Crystal; Symmetry; Case; Theory; Result
ZnAl2Se4; Amm2; compare: structure; LDA against the same structure; LDA energy above the lower-energy polymorph in the trial report 43 meV/atom
Tl3BiO3; P31m; -; rev-vdW-DF2; net magnetization 0.00 μB per atom
GdPtAu; Imm2; -; r2SCAN; "ρ_calc 14.24 g/cm³; atomization energy per atom 5.31 eV/atom; density of states at the Fermi energy 0.411 per eV per atom"
Na3MgNbO5; P-1; -; the RPA on the volume (on PBEsol's orbitals); equilibrium volume V_0 within the random phase approximation (RPA) 11.42 Å^3/atom
La2Co17; R-3m; transition: Curie; PBE force theorem, mean field; mean-field T_C from force-theorem exchange parameters 1504 K
KBaTa2O6; P4/mmm; -; r2SCAN; K_0 202 GPa
KPtAs; P63/mcm; -; r2SCAN; "ρ_calc 6.71 g/cm³; formation energy ΔE_cp relative to the most competing phases -52 meV/atom; atomization energy per atom 3.72 eV/atom; density of states at the Fermi energy 0.56 per eV per atom"
In3AlAs2P2; Pmc21; gap: HSE06, wavelength: 589, thickness: 500; r2SCAN+rVV10 with independent particles and HSE06's gap, where absorption reaches 1 per μm; photon energy at α = 1 × 10⁴ cm⁻¹ 1.64 eV